Simulation summary

Calculations on CaSi2Al2 (space group P4/nmm) with BEEF-vdW yield an enthalpy of formation of -0.15 eV per atom.